HfPdCuIn (space group F-43m, cubic), substitutional Mn impurity at the Pd site (Mn_Pd), 1 in 8 | HISS | electronic density of states near the Fermi level (within about 0.4 eV) 0.260 states/eV per atom | degree of spin polarisation around EF -12.47 % | total magnetic moment per cell 4.665 Bohr magnetons | largest on-site spin moment 4.373 Bohr magnetons
SrCr2As2 (space group I4/mmm), neutral Sr vacancy, 25-atom cell | DFT-r2SCAN (remark: not the ground state) | electronic density of states near the Fermi level (within about 0.4 eV) 0.527 states/eV per atom | degree of spin polarisation around EF -10.28 % | total magnetic moment per cell 29.33 Bohr magnetons | largest on-site spin moment 2.884 Bohr magnetons